{"formula": "8H-SiC", "case": "biaxially strained by +1.5% in the (0001) plane", "xc": "CHGNet 0.3.0 (machine-learned potential)", "strain-induced change in total energy [meV per atom]": 4.704, "average in-plane stress (σxx + σyy)/2 (tensile > 0) [GPa]": 4.851}
{"formula": "BaSr2Sn3O9", "sg": "P4/mmm", "case": "biaxially strained by -3% in the (001) plane", "xc": "rigid-ion Morse (force field)", "strain-induced change in total energy [meV per atom]": 26.69, "average in-plane stress (σxx + σyy)/2 (tensile > 0) [GPa]": -11.11}
{"formula": "NbReGe2Si2", "sg": "Cm", "case": "+1% (001) biaxial strain, out-of-plane dimension fixed", "xc": "MACE-MPA-0 (machine-learned potential)", "strain-induced change in total energy [meV per atom]": 3.476, "average in-plane stress (σxx + σyy)/2 (tensile > 0) [GPa]": 3.697}
{"formula": "ordered Sn0.125Si0.375Ge0.5", "sg": "Amm2", "case": "biaxially strained by +2.4% in the (010) plane", "xc": "DFT-PBE", "strain-induced change in total energy [meV per atom]": 11.93, "average in-plane stress (σxx + σyy)/2 (tensile > 0) [GPa]": 3.203}
{"formula": "C", "case": "nanosheet, uniaxially strained in-plane by +2%, normal to a shortest lattice vector, remaining dimensions unchanged", "xc": "DFT-r2SCAN", "remark": "doubtful: the k-mesh, or the interpolation on it, may be too coarse", "strain-induced change in total energy [meV per atom]": 9.655, "uniaxial stress (tension positive) [N/m]": 6.791}
{"formula": "Zn3S2Te", "sg": "I-4m2", "case": "-4.5% (001) biaxial strain, out-of-plane dimension fixed", "xc": "DFT-r2SCAN", "strain-induced change in total energy [meV per atom]": 46.53, "average in-plane stress (σxx + σyy)/2 (tensile > 0) [GPa]": -8.199}
{"formula": "ilmenite-type KSbO3", "case": "+6.75% shear deformation between [0001] and [11-20]", "xc": "DFT-PBE", "strain-induced change in total energy [meV per atom]": 4.965, "shear stress τ [GPa]": 1.479}
{"formula": "Li2TaNbO6", "sg": "C2", "case": "-1% strain applied along the [010] axis", "xc": "DFT-PBEsol", "strain-induced change in total energy [meV per atom]": 0.740, "axial stress under uniaxial loading (tensile positive) [GPa]": -1.588}